Simulation summary

SnSe grown at 700 °C (anion share 1) with Tl at a doping level of 10^19.95 cm⁻³ was studied in VASP (PBEsol with hybrid band edges), where its base-10 logarithm of the hole concentration per cm³ equals 20.01, its acceptor ionization energy EA equals 0.00128 eV, its log10 of the compensating charge concentration in cm⁻³ equals 16.35 and its dopant supersaturation equals -0.383 eV.